Simulation summary

Formula & Case & Functional & Remark & Binding energy per atom against isolated adatoms (positive if bound) [eV] & Energy per atom relative to the bulk metal [eV] \\
\hline
Rh_2/(2×1)-O/Mo(110) (θ_O = 0.5 ML, O at 3-fold hollow sites) & best structure found, including reacted configurations & r2SCAN+rVV10 & this method missed its lab check; may include a change of the surface itself; it reacts with the surface, and a lower structure may well be missing & -0.02 & 0.81 \\